PdBaGe (P213)
functional: r2SCAN meta-GGA
ΔE_f: -0.8 eV/atom

PdTeSe (P3m1)
functional: rev-vdW-DF2
ΔE_f: -0.3 eV/atom

GaHg2CuS4 (I-4)
functional: r2SCAN+rVV10
ΔE_f: -0.5 eV/atom

BiSc2Se (P-6m2)
functional: r2SCAN meta-GGA
ΔE_f: -1.3 eV/atom

Co4CuSe8 (F-43m)
functional: r2SCAN meta-GGA
ΔE_f: -0.3 eV/atom

Bi4Sb3Te (R3m)
functional: r2SCAN+rVV10
ΔE_f: 0.0 eV/atom

AgPm2 (P4/mmm)
functional: r2SCAN meta-GGA
ΔE_f: -0.2 eV/atom

10H-SiC (P3m1)
functional: r2SCAN meta-GGA
ΔE_f: -0.3 eV/atom
expt.: SiC (3C, F-43m): formation enthalpy -62.7 kJ/mol (298 K)

FeV (Fd-3m)
functional: r2SCAN meta-GGA
ΔE_f: -0.1 eV/atom

LiC2O2 (C2/m)
functional: rev-vdW-DF2
ΔE_f: -1.1 eV/atom

9R Li (R-3m)
functional: r2SCAN meta-GGA
ΔE_f: 0.0 eV/atom

MgBF5 (C2/c)
functional: r2SCAN meta-GGA
ΔE_f: -3.4 eV/atom

Au2BeSiTe4 (I-4)
functional: HSE06+D3
ΔE_f: -0.1 eV/atom

Cd2PbO4 (Pbam)
functional: r2SCAN meta-GGA
ΔE_f: -1.2 eV/atom

SnTiO4 (I41/amd)
functional: r2SCAN meta-GGA
ΔE_f: -2.2 eV/atom

Sn3TlSr4 (Pmm2)
functional: r2SCAN meta-GGA
ΔE_f: -0.7 eV/atom

YSbP2O8 (I-4m2)
functional: HSE06 hybrid DFT
ΔE_f: -2.5 eV/atom

beta-Cu2V2O7 (C2/c)
functional: r2SCAN meta-GGA
ΔE_f: -1.9 eV/atom

HgCu2SiTeS3 (Cm)
functional: HSE06 hybrid DFT
ΔE_f: -0.4 eV/atom

In7CdK2 (P-4m2)
functional: r2SCAN meta-GGA
ΔE_f: -0.2 eV/atom

Sc4SbTe3 (P63/mmc)
functional: r2SCAN+rVV10
ΔE_f: -1.3 eV/atom

AlPt2Ba (Pnma)
functional: r2SCAN meta-GGA
ΔE_f: -0.9 eV/atom

V2CoMgBa2F14 (C2/c)
functional: r2SCAN+U
ΔE_f: -3.5 eV/atom

Ti3O (R-3c), no spin
functional: r2SCAN meta-GGA
ΔE_f: -1.5 eV/atom

LiSrYS3 (C2/m)
functional: r2SCAN meta-GGA
ΔE_f: -2.2 eV/atom

ScInB2O6 (R-3)
functional: r2SCAN meta-GGA
ΔE_f: -2.8 eV/atom

Mo2MgO4 (Fd-3m)
functional: r2SCAN+U
ΔE_f: -2.2 eV/atom

BiCa2F (P4/nmm)
functional: r2SCAN meta-GGA
ΔE_f: -2.0 eV/atom

In2BeCd4Te8 (I-4m2)
functional: r2SCAN+rVV10
ΔE_f: -0.5 eV/atom

Bi2PtZr6 (P-62m)
functional: r2SCAN meta-GGA
ΔE_f: -0.6 eV/atom

scheelite-type VYO4 (I41/a)
functional: r2SCAN meta-GGA
ΔE_f: -3.3 eV/atom

Ta2AlO6 (P42/mnm)
functional: HSE06 hybrid DFT
ΔE_f: -2.9 eV/atom